G0W0@ωB97X-D3(BJ)//ωB97X-D3(BJ) predicts that gaseous BMe2(NMe3) (name: dimethyl(trimethylamine)boron) (remark: not checked against measurements) has a binding energy of occupied level 1, counted from the highest, with levels of like energy grouped of 5.2 eV, a binding energy of occupied level 2, counted from the highest, with levels of like energy grouped of 10.2 eV, a binding energy of occupied level 3, counted from the highest, with levels of like energy grouped of 11.0 eV, a binding energy of occupied level 4, counted from the highest, with levels of like energy grouped of 12.4 eV, a binding energy of occupied level 5, counted from the highest, with levels of like energy grouped of 12.7 eV and a binding energy of occupied level 6, counted from the highest, with levels of like energy grouped of 13.1 eV.